compound, symmetry, system, theory, remark, CBM depth below vacuum [eV], lab value
Ga2SeS, R3m, "sheet, 3 layers", RPBE+D3(BJ), doubtful, 4.33, -
InAl4P5, "R3m, No. 160", "(11-20) surface plane, 7.8 Å slab", DFT-PBE, -, 4.29, -
Ba2CdAs2, "Cmc21, No. 36", "(100) surface plane, 9.1 Å slab", DFT-PBEsol, -, 2.93, -
H2CdO2, P-3m1, "sheet, 2 layers", DFT-r2SCAN, -, 1.96, -
4H-ZnS, -, "(10-10) surface plane, 13.3 Å slab", DFT-PBE, -, 4.00, "ZnS (zincblende, F-43m): electron affinity 3.9 eV"
monoclinic InGaO3, -, "(100) surface plane, 6.4 Å slab", DFT-r2SCAN, -, 4.42, -
2H-WSSe, -, "free-standing 2D crystal, 3L", DFT (LDA), doubtful, 3.64, -
InBPAs, "P3m1, No. 156", "(11-20) surface plane, 3.7 Å slab", DFT-PBEsol, -, 4.38, -
Bi5SbSeTe8, "Cm, No. 8", "free-standing 2D crystal, 2L", PBE+D3(BJ), -, 4.46, -
LiBiSeTe, Pmn21, "(100) surface, 4.5 Å film", HSE06@PBE, -, 3.40, -
CaV2O6, "C2/m, No. 12", "(010) surface plane, 7.3 Å slab", DFT-PBE, -, 4.32, -
Ge2PBr, "Pmn21, No. 31", "free-standing 2D crystal, 2L", DFT (LDA), -, 4.60, -
InGa2AlP4, "Cm, No. 8", "(010) surface plane, 5.9 Å slab", HSE06@PBE, -, 4.19, -
PbCdSSe, "R3m, No. 160", "(11-20) surface plane, 10.6 Å slab", PBE0@PBE, -, 3.11, -
Ta2O5, "Pmmn, No. 59", "(010) surface plane, 6.5 Å slab", DFT-PBEsol, -, 3.77, Ta2O5 (phase not stated): electron affinity 3.3 eV
Sc3AlN4, "C2/m, No. 12", "(010) surface plane, 7.7 Å slab", DFT-PBEsol, -, 2.92, -
alpha-cristobalite GeO2, P41212, "(001) surface, 11.0 Å film", DFT-PBE, -, 6.04, -
PtS2, -, free-standing 2D crystal, DFT-HSE06, -, 4.42, -
Sc2Te3, "R-3m, No. 166", "free-standing 2D crystal, 2L", r²SCAN+rVV10, -, 4.92, -
GeSb2SeTe3, -, "neutral Se vacancy (V_Se) in a sheet, 28-atom host supercell", DFT-PBEsol, doubtful, 4.10, -
Al2O3, R-3, "(11-20) surface, 4.8 Å film", DFT (LDA), -, 4.01, Al2O3 (amorphous): electron affinity 3 eV
GaAl3PAs3, Cm, "(010) surface, 8.0 Å film", HSE06@PBE, -, 3.90, -
SiP, -, free-standing 2D crystal, PBE0@PBE, -, 3.20, -
BN, P-6m2, "sheet, 1 layer", r²SCAN+rVV10, -, 0.86, "BN (cubic, F-43m): electron affinity -0.3 eV"